Computed values

rhombohedral AlLaO<sub>3</sub> / DFT (PBE) / energy relative to the I4/mcm structure: -0.52 meV/atom
InS in No. 221 / revPBE (remark: doubtful: it includes the strain energy of another functional's geometry) / energy relative to the I4/mcm structure: 331.8 meV/atom